reduced-density amorphous InGaZnO4 (ρ = 4.75 g cm⁻³), Ga atom (bonded to 5 O; 3.87 Å from the defect) at interstitial H (charge +1; as a hydroxyl; nearest metals Zn at 2.5 Å, In at 2.6 Å, Zn at 2.6 Å, In at 2.8 Å and In at 3.0 Å) / r²SCAN (remark: such values missed their lab check; a learned potential made the glass) / ⁷¹Ga QCC (C_Q) 6.9 MHz / η (EFG) 0.75